InGe$_4$SeI$_2$ [P$\bar{3}$m1, #164], element: Ge by r2SCAN, with a core hole => average Ge 3d5/2 binding energy (core-hole method) 29.49 eV, largest Ge 3d5/2 core-level shift between any two sites 1.30 eV